1. Hf3Ir2CuAl3 [P-62m]: r2SCAN ħω_p (intraband, unscreened) 3.48 eV, minimum unscreened ħω_p over polarizations 1.22 eV, first (lowest) plasmon energy 17.38 eV, −Re(ε)/Im(ε) at a wavelength of 633 nm 0.08, total solar absorptance of an opaque surface 42 %, visible transmittance T$_{vis}$ at a film thickness of 10 nm 21 %